Computed values

| formula | space group | system | functional | result |
|---|---|---|---|---|
| β-tin-type InSb | I-4m2 | +0.5% biaxial strain in the (001) plane | LDA | electronic density of states near the Fermi level (within about 0.2 eV) 0.423 states/eV per atom; avg. Fermi velocity v_F 11.67 10⁵ m/s |
| Ca2TiTeO6 | C2/m | - | PBE | volume per atom 12.9 Å3/atom |